Computed values

Task: estimate the r2SCAN+rVV10 result for GeS in Cmcm.
Answer: germanium electric field gradient (V_zz) -12.5 ×10²¹ V/m², electric field gradient asymmetry η at the germanium nucleus 0.02, unsigned quadrupole coupling constant (QCC) of Ge 59.1 MHz, highest Ge NQR frequency 9.85 MHz, sulfur electric field gradient (V_zz) -0.098 ×10²¹ V/m² and electric field gradient asymmetry η at the sulfur nucleus 0.66